Calculated properties

orthorhombic GeS (100)/orthorhombic AlTaO4 (001) | r2SCAN+rVV10 with HSE06 band edges | valence-band edge of GeS above that of AlTaO4 3.83 eV | conduction-band edge of GeS above that of AlTaO4 0.537 eV
rhombohedral Sc5Zr3N8 [R-3m, rhombohedral] | DFT (r2SCAN) | calculated band gap 0.0 eV